DFT results

Within r2SCAN+U, YMnF$_{5}$ (C2/c) is found to have a mean Bader effective charge Q$_{B}$ of Y of 2.41 e, a mean Bader effective charge Q$_{B}$ of Mn of 1.67 e and a mean Bader effective charge Q$_{B}$ of F of -0.82 e. potassium tetrafluoroargentate(II) (Cmce) was studied in DFT (r2SCAN), where its mean Bader effective charge Q$_{B}$ of K equals 0.90 e, its mean Bader effective charge Q$_{B}$ of Ag equals 1.21 e and its mean Bader effective charge Q$_{B}$ of F equals -0.75 e. Within r2SCAN+rVV10, K4ZnAs2 (R-3m) is found to have a mean Bader effective charge Q$_{B}$ of K of 0.75 e, a mean Bader effective charge Q$_{B}$ of Zn of 0.01 e and a mean Bader effective charge Q$_{B}$ of As of -1.51 e. GdOCl (P4/nmm) was studied in DFT (r2SCAN), where its mean Bader effective charge Q$_{B}$ of Gd equals 2.14 e, its mean Bader effective charge Q$_{B}$ of O equals -1.35 e and its mean Bader effective charge Q$_{B}$ of Cl equals -0.79 e.